Computed values

Formula, Space group, System, Functional, Remark, Result, lab value
(100)-oriented Au2Al surface, No. 62, slab thickness = 6.8 Å, HSE, -, calculated band gap 0.00 eV, "bulk Au2Al (phase not stated): band gap 0 eV (metallic, no gap)"
(001)-oriented MoAl surface, No. 227, slab thickness = 7.7 Å, HSE, doubtful: it includes the strain energy of another functional's geometry, surface energy 2.64 J/m2, -
(001)-oriented B1 InAs surface, -, slab thickness = 11.3 Å, HSE, -, work function 4.70 eV, "InAs (F-43m): work function 4.55 eV (300 K, photoelectric emission)"
Sc2MoO6, No. 121, -, GGA-PBEsol, -, volume 12.0 Å³/atom, -
(110)-oriented Co2NiGa3 surface, No. 123, slab thickness = 5.9 Å, PBEsol+DMFT, -, largest lasting moment of a d shell in the paramagnet 0.459 μB; largest instantaneous moment of a d shell 1.457 μB; mass enhancement of the quasiparticles 1.663, -
Ta2SbO7F, No. 65, -, DFT-LDA, -, electron effective mass 0.30 m_e, -
gupeiite (Fe3Si), -, -, DFT-LDA, -, density of states within about 0.4 eV of the Fermi level 1.038 states/eV per atom; spin polarisation near the Fermi level 26.89 %; largest spin moment on one atom 2.327 μB, "ordered moment 2.23 μB (DO3, for Fe, D site, 8 nearest Fe neighbours, neutron diffraction)"
Mg2PdAl, No. 194, -, HSE, doubtful: it includes the strain energy of another functional's geometry, formation energy -0.58 eV/atom, -
HfZrSi4, No. 2, -, DFT-LDA, -, density of states within about 0.4 eV of the Fermi level 0.295 states/eV per atom, -
La2Au4Ga3Sb, No. 115, "neutral missing La atom, relative to the pure elements, supercell of 30 atoms", SevenNet-l3i5 (machine-learned potential), doubtful: it relaxed to a cell whose proportions differ from the given one's by over 8%, formation energy 3.09 eV, -
Sr3NBi, No. 194, "substitutional S on the N site, 1 out of 6", r²SCAN, -, lattice constant a 7.376 Å; lattice constant c 6.553 Å; mean distance from the doped site to its 6 nearest neighbours 2.845 Å; change in volume per atom 4.084 %, -
MgBe2Te3, Cc, "(010) surface, 12.6 Å film", HISS, -, electron affinity 2.95 eV, -
(110)-oriented La2AgP2O surface, No. 12, slab thickness = 8.0 Å, HSE, -, electron affinity 2.19 eV, -
ZrS2, No. 166, "two-dimensional crystal, number of layers: 3", r²SCAN+D3(BJ)-ATM, -, electron effective mass 0.50 m_e, -
VCoSi, No. 166, "neutral H at an interstitial site, simulation box of 24 atoms", GGA-PBEsol, -, calculated gap between filled and empty levels 0.000 eV, -
(101)-oriented VPt3Zn2 surface, No. 123, slab thickness = 10.7 Å, r²SCAN, -, mean distance to the nearest neighbour 2.575 Å; distance between the film's outermost nuclei 10.34 Å; shortest distance between two atoms 2.505 Å, -
(001)-oriented Ir2NiO6 surface, No. 136, slab thickness = 4.6 Å, SevenNet-l3i5 (machine-learned potential), -, surface energy 1.67 J/m2, -
Sr4Ca4SiGe3, I4mm, -, optPBE-vdW, -, hole mass (harmonic mean over directions) 0.341 m_e; shear modulus (Hill average) 19.64 GPa; Young's modulus (Hill average) 49.00 GPa; highest zone-centre vibration of the computed cell 243.6 cm⁻¹; energy of mixing from SrCaGe and SrCaSi in the P4/nmm structure 0.132 meV/atom; Poisson's ratio (Hill average) 0.248, -
Mg3Sn5O8, No. 35, "two-dimensional crystal, number of layers: 2", HLE17, doubtful, ionization potential 5.73 eV, -
(110)-oriented TaMoNiAl surface, No. 216, slab thickness = 4.3 Å, MACE-MPA-0 (machine-learned potential), -, surface energy 1.83 J/m2, -
MgGa5, No. 155, "substitutional Ca on the Mg site, dopant: Ca, 12.5%", GGA-PBEsol, -, lattice constant a 5.146 Å; lattice constant c 14.28 Å; mean distance from the doped site to its 12 nearest neighbours 3.096 Å; change in volume per atom 0.999 %, -
SrWO4, No. 15, "substitutional Co on the W site, 1 out of 4", r²SCAN, -, substitution energy 8.95 eV, -
Hf3AlN, No. 63, "substitutional Mg on the Hf site (15-fold site), 1 out of 18", GGA-PBEsol, -, substitution energy 1.71 eV, -
(100)-oriented V2Se3 surface, No. 2, slab thickness = 12.3 Å, PET-OMat-S (machine-learned potential), not the ground state, surface energy 0.69 J/m2, -
Pb5SSe3Te, No. 8, "neutral missing Se atom (site 2 of 3), relative to the pure elements, supercell of 30 atoms", r²SCAN+rVV10, doubtful, formation energy 2.44 eV, -
Sc2VO5, No. 82, "substitutional Sb on the vanadium site (4-fold site), 1 out of 5", GGA-PBEsol, doubtful: the smearing may have much effect on the result, net spin moment of the cell 4.917 μB; largest spin moment on one atom 0.900 μB, -
Na2CdGeO4, No. 82, -, OFR2, -, hole mass (harmonic mean over directions) 2.914 m_e, -
(100)-oriented FeCoPt2 surface, No. 139, slab thickness = 3.8 Å, BEEF-vdW, -, density of states within about 0.2 eV of the Fermi level 0.979 states/eV per atom; spin polarisation near the Fermi level -67.23 %; largest spin moment on one atom 3.112 μB, -
NiAu2Zn3, No. 123, -, HSE, doubtful: it includes the strain energy of another functional's geometry, formation energy -0.24 eV/atom, -
NbW3Rh4Ni8, No. 139, -, r²SCAN, -, density 12.53 g/cm³; mean distance to the nearest neighbour 2.582 Å; lattice constant a 7.369 Å; lattice constant c 7.448 Å; mean distance from W to its 12 nearest neighbours 2.607 Å; mean distance from Nb to its 12 nearest neighbours 2.638 Å, -
Nb5Mo4Al, P4/mmm, "neutral Nb-on-Mo antisite (8-fold site), 40-atom cell, from the pure elements", SevenNet-l3i5 (machine-learned potential), -, formation energy 0.30 eV, -
(110)-oriented TiNbRu2 surface, No. 123, slab thickness = 8.6 Å, GAM, doubtful, density of states within about 0.2 eV of the Fermi level 0.808 states/eV per atom, -